Calculations on Ti2N (space group P4_2/mnm) (anti-rutile-type structure, in tension along [100], other stresses relaxed) with DFT-r2SCAN yield a length of the most stretched Ti–N bond at 0% tensile strain of 2.072 Å, a length of the most stretched Ti–N bond at 1% tensile strain of 2.078 Å, a length of the most stretched Ti–N bond at 2.5% tensile strain of 2.092 Å, a length of the most stretched Ti–N bond at 5% tensile strain of 2.121 Å, a length of the most stretched Ti–N bond at 7.5% tensile strain of 2.155 Å and a length of the most stretched Ti–N bond at 10% tensile strain of 2.194 Å.